1. PrBr2Cl in P21/m: r2SCAN+rVV10 shifted to the HSE06 gap refractive index at long wavelengths 2.03, electronic permittivity 4.12, refractive index at 589 nm 2.08, birefringence at long wavelengths 0.059, birefringence at 589 nm 0.065, Abbe number 27